Simulation summary

Task: estimate the LC-ωPBE-D3(BJ)/SMD//B3LYP-D4 result for the reaction of HF with Zn(OH)(SeH)(H2O)2 in water to give ZnF(OH)(H2O)2 and SeH2 (undissociated species, c = 1 mol/L, pure H2O as implicit solvent only) (remark: checked against only a few measurements; the continuum hydrates HF too weakly).
Answer: Δ_rG(25 °C) 10.2 kJ/mol

Q: What does binary-encounter-Bethe (BEB) theory on Hartree-Fock orbitals with an ωB97M-V threshold give for gaseous SnMe3(GeH3) (name: (germyl)trimethyltin) (remark: this method missed its lab check)?
A: The peak electron-impact total ionization cross section (TICS) is 17.6 Å².

Task: estimate the HSE06 on r2SCAN geometries result for an O atom (bonded to 1 Ga and 3 Zn; 3.32 Å from the defect) at interstitial H (charge -1; as H on metal; nearest metals Zn at 1.6 Å, Zn at 1.7 Å, Zn at 2.7 Å, Zn at 2.9 Å and Zn at 3.0 Å) in amorphous gallium zinc oxide with an atomic Ga:Zn ratio of 1:5 (remark: such values missed their lab check; a learned potential made the glass; usually not the lowest form at this charge; includes a lasting rearrangement of the glass).
Answer: ¹⁷O QCC (C_Q) -2.89 MHz

Task: estimate the binary-encounter-Bethe (BEB) theory on G0W0 levels//ωB97X-D3(BJ) result for gaseous TiF4(NMe3) (name: tetrafluoro(trimethylamine)titanium) (remark: not checked against measurements).
Answer: electron-impact ionisation rate coefficient for Maxwellian electrons at kT = 2 eV 1.2e-16 m³/s, electron-impact ionisation rate coefficient for Maxwellian electrons at kT = 3 eV 1.5e-15 m³/s, electron-impact ionisation rate coefficient for Maxwellian electrons at kT = 5 eV 1.4e-14 m³/s and electron-impact ionisation rate coefficient for Maxwellian electrons at kT = 10 eV 9.4e-14 m³/s